[PBE0-D3(BJ)/SMD//B3LYP-D4 with 12 explicit outer waters] formation of [Ag(C₂H₄NO₂)(OH)]⁻ from aqueous [Ag(C₂H₄NO₂)(H₂O)₂] with release of H₂O and H⁺, ligand, in any protonation state: glycinate (remark: the same calculation in ωB97M-V/SMD missed its lab check; the method's mean absolute error on like measurements is 2.2 log units): pKa at 25 °C = 9.0
[LC-ωPBE-D3(BJ)/SMD//B3LYP-D4 with no outer waters and a literature proton hydration energy] aqueous-phase dissociation according to [Pb(HSO₄)(H₂O)₅]⁺ ⇄ H⁺ + [Pb(SO₄)(H₂O)₃] + 2 H₂O, ligand, in any protonation state: sulfate (remark: the same calculation in ωB97M-V/SMD missed its lab check; the method's mean absolute error on like measurements is 4.1 log units): pKa at 25 °C = -3.3